DFT results

HSE12 predicts that the (10-10) rhombohedral Hf1 Mg1 Sc2 surface (R-3m) (4.6 Å film) has a D(E) averaged from about 0.2 eV below to about 0.2 eV above E_F of 0.899 states/eV per atom.
DFT-PBEsol gives neutral Ru_{i} in tetragonal In5 La9 Ru4 (I4/mmm) (36-atom cell) a D(E) averaged from about 0.4 eV below to about 0.4 eV above E_F of 0.759 states/eV per atom.
DFT-r2SCAN predicts that Mn3Pt4Ni4 (Immm) has a calculated energy gap of 0.00 eV.
DFT-HSE06 gives a slab model of the (001) surface of Ge1 Nb1 (about 10 Å thick, with Ta for the outermost Nb) a vacuum work function of 4.16 eV.
DFT-HSE06 predicts that rhombohedral Pd1 Pt2 Sr4 (R-3m) has a volume per atom of 28.8 Å3/atom.
DFT-PBEsol predicts that neutral V_{Ti} in tetragonal Ba2 La1 O7 Ti2 (I4/mmm) (24-atom cell) has an average outward displacement of the defect's nearest neighbors of 0.150 Å and a largest displacement of a host atom of 0.398 Å.
r2SCAN+rVV10 gives a 2D sheet of monoclinic Cr1 Ga1 Se3 (P21/m) (1 layer) a magnetization M of 0.60 μ_B/atom.
AM05 predicts that a neutral Hf interstitial in Hf3CrAl3Ge2 (P31m) (27-atom cell, from the pure elements) (remark: doubtful: it includes the strain energy of another functional's geometry) has a formation enthalpy of 3.88 eV.
ADP (force field) gives a neutral Cr interstitial in Cr (Im-3m) (32-atom cell, from the pure elements) a formation enthalpy of 4.13 eV.
MS-PBEl predicts that Cu substituting for Pt (4-fold site) in Y2Pt3ZnGa4 (C222) (1 in 9) (remark: doubtful: it includes the strain energy of another functional's geometry) has a ΔE_sub of 1.34 eV.
r2SCAN+rVV10 predicts that Hf_{Sb} (next to 6 Te) in trigonal Ge1 S1 Sb4 Te6 (P-3m1) (1 in 12) has a calculated largest gap near E_F of 0.503 eV and a calculated HOMO-LUMO energy gap ΔE_HL of 0.000 eV.
DFT-PBEsol gives the (10-10) δ-Pd2Al3 surface (10.9 Å film) a D(E) averaged from about 0.2 eV below to about 0.2 eV above E_F of 0.385 states/eV per atom.
GAM gives a 2D sheet of monoclinic Ga1 In1 Se3 (P21/m) (1 layer) (remark: doubtful) an electron affinity (EA) of 4.48 eV.
DFT-PBEsol gives orthorhombic Hf1 Mo2 Si4 Zr3 (Amm2) a D(E) averaged from about 0.4 eV below to about 0.4 eV above E_F of 0.396 states/eV per atom, a Voigt–Reuss–Hill shear modulus of 116.3 GPa, a Young's modulus E in the Hill approximation of 286.4 GPa, a largest normal-mode wavenumber at the simulation cell's Brillouin-zone center of 455.0 cm^-1, an alloy formation enthalpy from the P4/mbm parent compounds Hf2MoSi2 and Zr2MoSi2 of 0.219 meV/atom and an isotropic Poisson ratio (VRH) of 0.232.
DFT-HSE06 gives Te substituting for I in SrH4O2I2 (C2/m) (1 in 6) a cell parameter a of 11.09 Å, a b lattice parameter of 9.613 Å, a c lattice constant of 4.870 Å, a mean distance between the dopant and its 2 nearest neighbours of 2.721 Å and a ΔV/V (per-atom volumes) of 0.627 %.
DFT-r2SCAN predicts that orthorhombic Ba1 Ni1 O4 Sr1 (Cmcm) has a D(E) averaged from about 0.4 eV below to about 0.4 eV above E_F of 0.694 states/eV per atom and a maximum spin magnetic moment on a single atom of 0.537 μ_B.
rVV10 gives tetragonal Ba5 Ga1 (P4/mmm) (remark: without LO-TO splitting) a maximum zone-center phonon frequency (no LO-TO splitting) of 92 cm^-1.
DFT-PBEsol predicts that the (110) tetragonal Al5 Co3 Ni2 surface (P4/mmm) (8.0 Å film) has a D(E) averaged from about 0.2 eV below to about 0.2 eV above E_F of 0.660 states/eV per atom.
MGGAC predicts that the (10-11) rhombohedral Ge4 Ni1 Pd2 surface (R-3m) (9.9 Å film) has a D(E) averaged from about 0.2 eV below to about 0.2 eV above E_F of 0.398 states/eV per atom.
DFT-PBEsol gives monoclinic Bi1 Ru4 Y3 (C2/m) a volume per atom of 18.5 Å3/atom.
AM05 predicts that Ge substituting for Sn (6-fold site) in PdNiAu2Sn4 (P2/m) (1 in 16) has a D(E) averaged from about 0.4 eV below to about 0.4 eV above E_F of 0.420 states/eV per atom.
SCAN+rVV10 gives Ge substituting for Zn in ZnO (F-43m) (1 in 16) (remark: doubtful: it includes the strain energy of another functional's geometry) a ΔE_sub of 1.95 eV.
DFT-HSE06 predicts that neutral V_{As} (next to 4 Ga) in orthorhombic As8 Ga5 In3 (Fmm2) (32-atom cell) has a calculated largest gap near E_F of 0.866 eV and a calculated HOMO-LUMO energy gap ΔE_HL of 0.000 eV.
vdW-DF3-opt2 predicts that neutral Mo_{Ni} (site 3 of 3) in hexagonal Mo1 Ni7 (P-6m2) (24-atom cell, Mo-rich) (remark: doubtful: it includes the strain energy of another functional's geometry) has a formation enthalpy of 0.36 eV.
r2SCAN+D4 predicts that Sr6AlGaO2 (Fm-3m) has an E_form of -1.32 eV atom⁻¹.
HSE12s predicts that Se_{Zn} in tetragonal ZnV2O4 (1 in 4) (remark: not the ground state) has a M_tot per cell of 14 μ_B and a maximum spin magnetic moment on a single atom of 1.682 μ_B.
DFT (LDA) gives a neutral Pt vacancy in PtPd2Cu9 (P4/mmm) (48-atom cell, from the pure elements) (remark: doubtful: it includes the strain energy of another functional's geometry) a formation enthalpy of 2.64 eV.
DFT-r2SCAN gives the (11-20) surface of Al2PAs (R-3m) (3.6 Å film) an electron affinity (EA) of 4.28 eV.
DFT-PBEsol gives a neutral Bi vacancy (12-fold site) in YAuBi2 (C2/m) (32-atom cell) a D(E) averaged from about 0.4 eV below to about 0.4 eV above E_F of 0.430 states/eV per atom.
DFT-HSE06 predicts that Cr_{Mo} (site 2 of 3) in trigonal Mo3 Se3 Te5 V1 (P3m1) (1 in 9) (remark: doubtful) has a M_tot per cell of 3.3 μ_B and a maximum spin magnetic moment on a single atom of 2.941 μ_B.
DFT-r2SCAN predicts that neutral F_{i} in orthorhombic Al1 Cu2 Ga1 O4 (Pmma) (32-atom cell) has a largest displacement of a host atom of 0.259 Å.
SCAN+rVV10 gives Ta_{As} (6-fold site) in monoclinic diarsenic triselenide (C2/m) (1 in 12) (remark: doubtful: it includes the strain energy of another functional's geometry) a ΔE_sub of -0.70 eV.